Computed values

SrBi (P63/mmc)
functional: r2SCAN+rVV10
avg. Bader charge (Sr): 1.39 e
avg. Bader charge (Bi): -1.39 e

Mn3 Si12 V17 (#38)
functional: r2SCAN
avg. Bader charge (V): 0.81 e
avg. Bader charge (Mn): 0.08 e
avg. Bader charge (Si): -1.17 e

La1 O6 Ru1 Sr1 Zn1 (#7)
functional: r2SCAN
avg. Bader charge (Sr): 1.63 e
avg. Bader charge (La): 2.17 e
avg. Bader charge (Zn): 1.40 e
avg. Bader charge (Ru): 2.08 e
avg. Bader charge (O): -1.21 e

famatinite-type Cu3AsSe4
functional: r2SCAN
avg. Bader charge (Cu): 0.44 e
avg. Bader charge (As): 0.56 e
avg. Bader charge (Se): -0.47 e

Rh2 Ti1 Zr1 (#123)
functional: r2SCAN
avg. Bader charge (Zr): 1.38 e
avg. Bader charge (Ti): 1.50 e
avg. Bader charge (Rh): -1.44 e

C4H10BaN8O6 (#2)
functional: r2SCAN+rVV10
avg. Bader charge (Ba): 1.70 e
avg. Bader charge (C): 1.45 e
avg. Bader charge (O): -1.28 e
avg. Bader charge (N): -0.64 e
avg. Bader charge (H): 0.53 e

Al1 Ba4 Ga4 (#86)
functional: r2SCAN
avg. Bader charge (Ba): 0.95 e
avg. Bader charge (Ga): -1.06 e
avg. Bader charge (Al): 0.45 e

BaSrMgP2 (Cmc21)
functional: r2SCAN+rVV10
avg. Bader charge (Ba): 1.34 e
avg. Bader charge (Sr): 1.38 e
avg. Bader charge (Mg): 1.57 e
avg. Bader charge (P): -2.14 e

Ge3 Li1 Sr2 (#70)
functional: r2SCAN
avg. Bader charge (Li): 0.83 e
avg. Bader charge (Sr): 1.37 e
avg. Bader charge (Ge): -1.19 e

Co7 La3 Pt2 (#166)
functional: r2SCAN
avg. Bader charge (La): 1.25 e
avg. Bader charge (Co): -0.27 e
avg. Bader charge (Pt): -0.92 e

Ir2 Sc1 Si2 (#139)
functional: r2SCAN
avg. Bader charge (Sc): 1.68 e
avg. Bader charge (Ir): -1.75 e
avg. Bader charge (Si): 0.91 e

C3H4KN9O3 (P-1)
functional: r2SCAN+rVV10
avg. Bader charge (K): 0.89 e
avg. Bader charge (C): 0.94 e
avg. Bader charge (O): -0.73 e
avg. Bader charge (N): -0.34 e
avg. Bader charge (H): 0.38 e

Cu4 Rh2 Sr1 (#139)
functional: r2SCAN
avg. Bader charge (Sr): 1.32 e
avg. Bader charge (Rh): -0.47 e
avg. Bader charge (Cu): -0.09 e

CaAgGa (P-6m2)
functional: r2SCAN
avg. Bader charge (Ca): 1.39 e
avg. Bader charge (Ag): -0.84 e
avg. Bader charge (Ga): -0.55 e

GdCmS3 (#62)
functional: r2SCAN
avg. Bader charge (Gd): 1.92 e
mean net atomic charge of curium from Bader analysis: 1.86 e
avg. Bader charge (S): -1.26 e

Cu2 Pt5 Y3 (#127)
functional: r2SCAN
avg. Bader charge (Y): 1.81 e
avg. Bader charge (Pt): -1.09 e
avg. Bader charge (Cu): 0.02 e